With r²SCAN, we obtain for Mg2CoNi2Si (C2/m, No. 12) a maximum on-site magnetic moment of 1.31 μB, a magnetization of 0.21 T, a magnitude of the spin polarisation P at the Fermi energy of 11 % and an energy of the lowest non-ferromagnetic order relative to the ferromagnetic state of 26.4 meV per magnetic atom.

With GGA-PBE, we obtain for a (111)-oriented LaPt surface (Cmcm, No. 63) a specific surface energy of 0.78 J/m2.

With r²SCAN, we obtain for MoS2: monolayer MoS2 with 3 O added, structure 72b878 a ΔE vs. initial structure of -6.11 eV.

Calculations on 20 µm of 2H-GaN, doped to 3.7e15 cm⁻³ with GGA-PBEsol yield an excess energy over the binary phases of 0.0 meV atom⁻¹.

With r2SCAN, we obtain for AlSb:Zn ([Zn] = 10^18.35 cm⁻³, growth temperature 600 °C, anion share 0.55) (remark: an upper limit) a log₁₀ of the concentration of compensating charges in cm⁻³ of 12.

With r²SCAN, we obtain for Ir3Ge7-type molybdenum antimonide an average volume per atom of 22.3 Å³/atom.

Calculations on Ge(iPr)Cl2(N(CCF)C(C)(C)C), 400 °C with B3LYP-D3(BJ) saddle energies with OrbMol vibrations in transition-state theory yield a log10 of the selectivity toward oxide of 2.31.

With a learned potential, on slabs that it relaxed and DFT didn't, we obtain for LiGdOSe (R-3m, No. 166) (face: (0 0 1)) an area-weighted surface energy of the Wulff shape (MLIP-relaxed slabs, no DFT relaxation) of 0.53 J/m2, an area fraction of the dominant facet family in the Wulff shape (MLIP-relaxed slabs, no DFT relaxation) of 60 %, a Wulff shape flatness (MLIP-relaxed slabs, no DFT relaxation) of 1.63, a Wulff shape elongation (MLIP-relaxed slabs, no DFT relaxation) of 1, an equilibrium morphology sphericity (slabs optimised by ML potential, not by DFT) of 0.81 and an area fraction of {001} facets in the Wulff shape (MLIP-relaxed slabs, no DFT relaxation) of 39 %.

With perturbation theory for the dielectric response (r2SCAN), we obtain for AlO(OH) (Pmn21) an electronic dielectric constant used for the polaron calculation of 3.01.

Calculations on a (111)-oriented Li2PtGa surface (F-43m, No. 216) with GGA-PBE yield a specific surface energy of 0.75 J/m2.

Calculations on Na3BaYO4 (Cm, No. 8) with r²SCAN yield an average volume per atom of 16.2 Å³/atom.

Calculations on BaAlGe (P-6m2, No. 187) with r2SCAN+rVV10 yield an average volume per atom of 28.1 Å³/atom.